- HfZr2TiSi8 (Amm2): DFT (PBEsol) energy of formation -0.70 eV/atom